First-principles data

Formula & Space group & Case & Theory & Remark & Result \\
\hline
PbSn2HgTe4 & P2/m & - & r²SCAN & - & near-Fermi-level density of states (DOS, window half-width ≈ 0.4 eV) 0.330 states/eV per atom \\
MoV$_{4}$ & P$\bar{1}$, triclinic & - & WC & - & near-Fermi-level density of states (DOS, window half-width ≈ 0.4 eV) 1.344 states/eV per atom \\
Ag5Sn & P2/m & - & LDA & - & near-Fermi-level density of states (DOS, window half-width ≈ 0.4 eV) 0.298 states/eV per atom \\
Au$_{4}$LaPd$_{6}$Sr & Immm, orthorhombic & - & OFR2 & doubtful: the average over energy may be far from the value at the Fermi level itself, and can even change the other way & near-Fermi-level density of states (DOS, window half-width ≈ 0.4 eV) 0.473 states/eV per atom \\
ZrAuAl & Amm2 & - & HSE06 & doubtful: the cells may differ in a second way, such as a distortion that only some of them made, so their differences needn't come from the stated change & near-Fermi-level density of states (DOS, window half-width ≈ 0.4 eV) 0.461 states/eV per atom \\
Nb8AsP7 & Cmm2 & +1.6% biaxial strain in the (010) plane, other dimensions held & GGA-PBEsol & - & near-Fermi-level density of states (DOS, window half-width ≈ 0.4 eV) 0.276 states/eV per atom; total energy per atom referenced to zero strain 10.78 meV atom⁻¹; half-trace of the in-plane stress tensor (compression negative) 6.558 GPa \\
tungsten silicide & Fddd, orthorhombic & - & LAK & - & near-Fermi-level density of states (DOS, window half-width ≈ 0.4 eV) 0.268 states/eV per atom \\
O$_{9}$YZr$_{4}$ & P1, triclinic & - & AM05 & - & near-Fermi-level density of states (DOS, window half-width ≈ 0.4 eV) 0.310 states/eV per atom \\
Al$_{9}$Mo$_{2}$Ti & Fmmm, orthorhombic & - & r²SCAN & - & near-Fermi-level density of states (DOS, window half-width ≈ 0.4 eV) 0.344 states/eV per atom \\
AgAuIn$_{2}$Zr$_{8}$ & C2/m, monoclinic & - & optB88-vdW & - & near-Fermi-level density of states (DOS, window half-width ≈ 0.4 eV) 0.952 states/eV per atom \\
Hf2Sn & Fmmm & - & r²SCAN & - & near-Fermi-level density of states (DOS, window half-width ≈ 0.4 eV) 0.543 states/eV per atom; max. Γ phonon freq. (computed cell) 180.2 1/cm \\
PdAs2 & Pa-3 & - & LDA & - & near-Fermi-level density of states (DOS, window half-width ≈ 0.4 eV) 0.212 states/eV per atom \\
PdAlSn & F-43m & - & r²SCAN & - & near-Fermi-level density of states (DOS, window half-width ≈ 0.4 eV) 0.305 states/eV per atom; max. Γ phonon freq. (computed cell) 236.4 1/cm; enthalpy of mixing ΔH$_{mix}$ from the Fm$\bar{3}$m end members PdAl$_{2}$ and PdSn$_{2}$ -3.617 meV atom⁻¹ \\
TaS2 & Cm & - & r2SCAN+D3(BJ) & - & near-Fermi-level density of states (DOS, window half-width ≈ 0.4 eV) 0.612 states/eV per atom \\
BiNb$_{6}$Sb & Pm$\bar{3}$, cubic & - & HSEsol & - & near-Fermi-level density of states (DOS, window half-width ≈ 0.4 eV) 0.344 states/eV per atom \\
AsBiHf & P4/nmm, tetragonal & - & LDA & doubtful & near-Fermi-level density of states (DOS, window half-width ≈ 0.4 eV) 0.231 states/eV per atom \\
CoHfPt$_{2}$ & P4/mmm, tetragonal & - & HSE06 & - & near-Fermi-level density of states (DOS, window half-width ≈ 0.4 eV) 0.226 states/eV per atom; degree of spin polarisation around E$_{F}$ -5.16 %; largest single-site spin moment (m$_{max}$) 1.797 μ_B \\
Hf$_{2}$Mn$_{3}$TiV$_{6}$ & Immm, orthorhombic & - & r2SCAN+rVV10 & - & near-Fermi-level density of states (DOS, window half-width ≈ 0.4 eV) 0.968 states/eV per atom; enthalpy of mixing ΔH$_{mix}$ from the Immm end members TiV$_{2}$Mn and HfV$_{2}$Mn 4.086 meV atom⁻¹ \\
Ba$_{2}$GePbZn$_{2}$ & Amm2, orthorhombic & - & HISS & - & near-Fermi-level density of states (DOS, window half-width ≈ 0.4 eV) 0.228 states/eV per atom \\
La2RuPtSi6 & #38 & - & LDA & - & near-Fermi-level density of states (DOS, window half-width ≈ 0.4 eV) 0.329 states/eV per atom \\
La$_{4}$SSe$_{2}$Sn & I4/mmm, tetragonal & - & r²SCAN & - & near-Fermi-level density of states (DOS, window half-width ≈ 0.4 eV) 0.452 states/eV per atom; max. Γ phonon freq. (computed cell) 227.6 1/cm; enthalpy of mixing ΔH$_{mix}$ from the I4/mmm end members La$_{4}$SnSe$_{3}$ and La$_{4}$SnS$_{3}$ 1.092 meV atom⁻¹ \\
Sc5Nb2O12 & C2/m & -1.5% biaxial strain in the (100) plane & OFR2 & - & near-Fermi-level density of states (DOS, window half-width ≈ 0.4 eV) 0.058 states/eV per atom \\
Bi$_{3}$Lu$_{5}$ScTe$_{3}$ & Cm, monoclinic & - & GGA-PBEsol & - & near-Fermi-level density of states (DOS, window half-width ≈ 0.4 eV) 0.446 states/eV per atom; max. Γ phonon freq. (computed cell) 180.9 1/cm; enthalpy of mixing ΔH$_{mix}$ from the R$\bar{3}$m end members Sc$_{2}$BiTe and Lu$_{2}$BiTe 0.205 meV atom⁻¹ \\
CaLaMg$_{2}$ & Immm, orthorhombic & - & AM05 & - & near-Fermi-level density of states (DOS, window half-width ≈ 0.4 eV) 0.910 states/eV per atom \\